Formula & Symmetry & Method & Remark & Result \\
\hline
Sr₂Ag₃In₆ & P6̄2m & PET-MAD-S 1.6 (machine-learned potential) & - & shear modulus (Hill average) 19.96 GPa; Young's modulus (Hill average) 52.85 GPa; elastic constant C11 79.99 GPa; elastic constant C12 38.45 GPa; elastic constant C13 35.76 GPa; elastic constant C33 70.53 GPa \\
Ni₂CuIn & I4/mmm & SevenNet-0 (machine-learned potential) & - & shear modulus (Hill average) 34.61 GPa; Young's modulus (Hill average) 96.63 GPa; elastic constant C11 190.7 GPa; elastic constant C12 125.9 GPa; elastic constant C13 147.1 GPa; elastic constant C33 171.6 GPa \\
Be₂Cu₄SnGeS₈ & C2 & PET-MAD-S 1.6 (machine-learned potential) & - & shear modulus (Hill average) 36.18 GPa; Young's modulus (Hill average) 94.05 GPa; highest zone-centre vibration of the computed cell 537.2 cm⁻¹; energy of mixing from BeCu2GeS4 and BeCu2SnS4 in the I-4 structure 4.644 meV/atom; Poisson's ratio (Hill average) 0.300; longitudinal speed of sound in a polycrystal 5.484 km/s \\
Cd₂Si₂AsP₃ & C2 & PET-OMAD-S (machine-learned potential) & - & shear modulus (Hill average) 36.99 GPa; Young's modulus (Hill average) 95.65 GPa; highest zone-centre vibration of the computed cell 471.9 cm⁻¹; energy of mixing from CdSiP2 and CdSiAs2 in the I-42d structure 1.875 meV/atom; Poisson's ratio (Hill average) 0.293; longitudinal speed of sound in a polycrystal 5.408 km/s \\
HgZn₂Te₃ & Cc & Stillinger-Weber (force field) & - & shear modulus (Hill average) 18.16 GPa; Young's modulus (Hill average) 48.51 GPa; Poisson's ratio (Hill average) 0.336; longitudinal speed of sound in a polycrystal 3.343 km/s; transverse speed of sound in a polycrystal 1.661 km/s; elastic Debye temperature 178.6 K \\
Cd₄HgS₃Se₂ & R3m & Stillinger-Weber (force field) & - & shear modulus (Hill average) 33.48 GPa; Young's modulus (Hill average) 84.52 GPa; elastic constant C11 107.0 GPa; elastic constant C12 37.00 GPa; elastic constant C13 33.71 GPa; elastic constant C33 110.5 GPa \\
SiGeBi₆O₁₄ & C2 & SevenNet-l3i5 (machine-learned potential) & - & shear modulus (Hill average) 39.00 GPa; Young's modulus (Hill average) 106.0 GPa; highest zone-centre vibration of the computed cell 624.9 cm⁻¹; Poisson's ratio (Hill average) 0.359; longitudinal speed of sound in a polycrystal 4.536 km/s; transverse speed of sound in a polycrystal 2.127 km/s \\
Ga2S3 & I41md & SevenNet-0 (machine-learned potential) & - & shear modulus (Hill average) 14.42 GPa; Young's modulus (Hill average) 36.49 GPa; elastic constant C11 61.26 GPa; elastic constant C12 11.56 GPa; elastic constant C13 11.36 GPa; elastic constant C33 44.64 GPa \\
ilmenite-type magnesium metatitanate & - & rigid-ion Morse (force field) & - & shear modulus (Hill average) 78.91 GPa; Young's modulus (Hill average) 204.1 GPa; elastic constant C11 324.1 GPa; elastic constant C12 127.8 GPa; elastic constant C13 81.63 GPa; elastic constant C33 267.8 GPa \\
CaMg₈Rh₄ & I4/mmm & PET-MAD-S 1.6 (machine-learned potential) & - & shear modulus (Hill average) 35.96 GPa; Young's modulus (Hill average) 92.71 GPa; elastic constant C11 148.6 GPa; elastic constant C12 40.72 GPa; elastic constant C13 27.87 GPa; elastic constant C33 168.8 GPa \\
YCu2O4 & I41/a & MACE-MPA-0 (machine-learned potential) & - & shear modulus (Hill average) 53.12 GPa; Young's modulus (Hill average) 142.4 GPa; elastic constant C11 205.3 GPa; elastic constant C12 103.7 GPa; elastic constant C13 101.8 GPa; elastic constant C33 341.7 GPa \\
IrRhCoCu & P3m1 & PET-OMat-S (machine-learned potential) & - & shear modulus (Hill average) 93.64 GPa; Young's modulus (Hill average) 243.3 GPa; elastic constant C11 367.5 GPa; elastic constant C12 134.2 GPa; elastic constant C13 119.7 GPa; elastic constant C33 338.9 GPa \\
Ga4BAs4Sb & R3m & PET-OMat-S (machine-learned potential) & - & shear modulus (Hill average) 34.49 GPa; Young's modulus (Hill average) 86.99 GPa; elastic constant C11 103.6 GPa; elastic constant C12 37.02 GPa; elastic constant C13 34.24 GPa; elastic constant C33 130.4 GPa \\
ZrAgAl & P6̄2m & PET-OMAD-S (machine-learned potential) & - & shear modulus (Hill average) 52.14 GPa; Young's modulus (Hill average) 136.3 GPa; elastic constant C11 178.3 GPa; elastic constant C12 72.58 GPa; elastic constant C13 100.6 GPa; elastic constant C33 155.4 GPa \\
FeCo3Ni2 & P-1 & EAM (force field) & - & shear modulus (Hill average) 63.53 GPa; Young's modulus (Hill average) 169.3 GPa; highest zone-centre vibration of the computed cell 312.1 cm⁻¹; Poisson's ratio (Hill average) 0.332; longitudinal speed of sound in a polycrystal 5.389 km/s; transverse speed of sound in a polycrystal 2.700 km/s \\
Ti₃Co₂Al₃ & P6̄2m & EAM (force field) & doubtful: it relaxed to a cell whose proportions differ from the given one's by over 8% & shear modulus (Hill average) 28.40 GPa; Young's modulus (Hill average) 76.62 GPa; elastic constant C11 108.4 GPa; elastic constant C12 68.93 GPa; elastic constant C13 68.28 GPa; elastic constant C33 138.8 GPa \\